{"compound": "Hf5C4O", "space_group": "C2/m", "method": "r²SCAN", "average interband ε₂ between 800 and 2500 nm": 8.2}
{"compound": "Mn2ScYSi2", "space_group": "P4mm", "method": "r²SCAN", "modulus of elasticity in shear [GPa]": 64.3, "modulus of elasticity in tension [GPa]": 155, "transverse contraction ratio": 0.21, "volumetric mass density [g cm⁻³]": 4.60, "modulus of hydrostatic compression [GPa]": 88.8, "universal anisotropy index A^U": 0.12}
{"compound": "MnSrF6", "space_group": "R-3m", "method": "HSE", "calculated energy gap [eV]": 5.18}
{"compound": "Zr2CrIn2S6", "space_group": "C2/m", "method": "r²SCAN", "absolute value of the nuclear quadrupole coupling constant of chromium [MHz]": 18.6, "highest ν_NQR(Cr) [MHz]": 9.47, "zz component of the Zr electric-field-gradient tensor in its principal axis system [×10²¹ V/m²]": 1.21, "electric field gradient asymmetry η at the zirconium nucleus": 0.46, "absolute value of the nuclear quadrupole coupling constant of zirconium [MHz]": 5.13, "highest ν_NQR(Zr) [MHz]": 1.48}
{"compound": "Ru5Mg4P2", "space_group": "Pbam", "method": "r²SCAN", "L*": 73, "CIELAB a*": -1, "b* value": 3, "C*ab": 3}
{"compound": "Pu2Na3SbTe6", "space_group": "C2/m", "method": "r2SCAN+rVV10", "effective density of states in the valence band at 300 K [cm^-3]": 1.1e+21, "separation of the two highest valence bands in the VBM spin channel [eV]": 0.00, "energy spacing ΔE between the α- and β-spin valence-band tops [eV]": 0.01}
{"compound": "TaLaN3", "space_group": "P1", "method": "r²SCAN", "E_f [eV atom⁻¹]": -1.36}
{"compound": "CoMnGe", "space_group": "P-62m", "method": "r²SCAN", "E_f [eV atom⁻¹]": -0.24}
{"compound": "C12H12CoN8O2", "space_group": "P21/c", "method": "r2SCAN+rVV10", "calculated energy gap [eV]": 1.39}
{"compound": "RuNi4Fe", "space_group": "P-1", "method": "r²SCAN", "average atomic basin volume of iron from Bader analysis [Å3]": 10.3, "average atomic basin volume of nickel from Bader analysis [Å3]": 11.0, "average atomic basin volume of ruthenium from Bader analysis [Å3]": 14.1}
{"compound": "Ga2CuRh4Ni", "space_group": "P4/mmm", "method": "r²SCAN", "modulus of elasticity in shear [GPa]": 87.5, "modulus of elasticity in tension [GPa]": 232, "transverse contraction ratio": 0.32, "volumetric mass density [g cm⁻³]": 10.7, "modulus of hydrostatic compression [GPa]": 219, "universal anisotropy index A^U": 1.1}
{"compound": "Tl2NbI4Br2", "space_group": "C2/m", "method": "r2SCAN+rVV10", "calculated smallest direct gap [eV]": 0.63, "calculated electronic band gap Eg with SOC included [eV]": 0.40}
{"compound": "beta-BiCsS2", "space_group": "P21/c", "method": "r2SCAN+rVV10", "hole effective mass at 2° from the normal to the ab plane [m_e]": 1.1, "effective mass of holes in the b direction [m_e]": 2.2, "valence-band hole effective mass at an angle of 2° to a [m_e]": 5.4}
{"compound": "β-MnB4O7", "method": "r2SCAN+U", "number of electrons in occupied 3d states per Mn atom": 5.2, "centre of gravity of the occupied Mn 3d states with respect to the top of the valence band [eV]": -2.01, "number of electrons in occupied 2p states per B atom": 1.1, "centre of gravity of the occupied B 2p states with respect to the top of the valence band [eV]": -7.01, "number of electrons in occupied 2p states per O atom": 4.9, "centre of gravity of the occupied O 2p states with respect to the top of the valence band [eV]": -4.76}
{"compound": "ReP2H8Br6", "space_group": "Fm-3m", "method": "r2SCAN+rVV10", "number of electrons in occupied 5d states per Re atom": 5.1, "centre of gravity of the occupied Re 5d states with respect to the top of the valence band [eV]": -2.69, "number of electrons in occupied 3p states per P atom": 3.1, "centre of gravity of the occupied P 3p states with respect to the top of the valence band [eV]": -6.11, "number of electrons in occupied 1s states per H atom": 0.7, "centre of gravity of the occupied H 1s states with respect to the top of the valence band [eV]": -6.12}
{"compound": "BaCuAgSb2", "space_group": "I-4m2", "method": "r2SCAN+rVV10", "average net Bader charge per Ba atom [e]": 1.30, "average net Bader charge per Cu atom [e]": -0.01, "average net Bader charge per Ag atom [e]": -0.21, "average net Bader charge per Sb atom [e]": -0.54}